Calculated properties

ZrTiN2 in P4/mmm, (110) surface, 6.6 Å film | LDA | mean distance to the nearest neighbour: 2.117 Å | distance between the film's outermost nuclei: 4.524 Å | shortest distance between two atoms: 1.987 Å
ordered Si0.5Ge0.5 in R3m, rhombohedral, under +2.4% of biaxial strain in the (0001) plane ({111} on the underlying cubic axes) | PBEsol | lattice constant a: 8.044 Å | lattice constant c: 9.536 Å
SnSi4C5 in P3m1, Al substituting for Si (site 1 of 4), 1 in 16 | PBEsol (remark: doubtful) | substitution energy: 1.08 eV
WAlBi in I4mm, (100) surface, 8.8 Å film | PBE | work function: 3.90 eV
Mg2PCl in P-6m2, hexagonal | MACE-MPA-0 (machine-learned potential) | volume: 22.8 Å³/atom
2H-MoTe2 in P63/mmc, sheet, 2 layers | GLLB-SC | mean electron mass: 0.54 m_e
hexagonal close-packed Ni(10-10), 6.5 Å film | PBE | net moment: 0.67 μB/atom
GeSiCSn(11-20) in P3m1, trigonal, 5.6 Å film | PBE | density of states within about 0.2 eV of the Fermi level: 0.350 states/eV per atom
ordered Li2S0.5Se0.5 in R-3m, rhombohedral | HSE06 | theoretical band gap: 3.90 eV
silver germanide (Ag3Ge) in P-6m2, hexagonal, (11-20) facet, 4.3 Å film | LDA | work function: 4.89 eV
Mn2BiSbO6 in R3, rhombohedral, neutral Mn vacancy (site 1 of 2), 30-atom cell | PBE+U | net spin moment of the cell: 19 μB | largest spin moment on one atom: 4.273 μB
ilmenite NbLiO3(0001), 9.5 Å film | optB88-vdW | electron affinity: 3.09 eV; vs experiment: NbLiO3 (R3c): electron affinity = 1.5 eV
Ti8C5 in R-3m, P substituting for C (site 2 of 3), 1 in 10 | r2SCAN | density of states within about 0.4 eV of the Fermi level: 0.466 states/eV per atom
titanium chromium nitride (TiCrN2) in P4/mmm, tetragonal | SevenNet-0 (machine-learned potential) | lowest optical phonon at the zone centre (negative if imaginary): 91.59 cm⁻¹
ordered Sc0.5In0.5N in R-3m, rhombohedral | HSE03 | theoretical smallest direct gap: 3.539 eV
Mg-Zr-Ru-Ga compound MgZrRuGa in F-43m, cubic, (110) facet, 6.8 Å film | PBE | theoretical band gap: 0.00 eV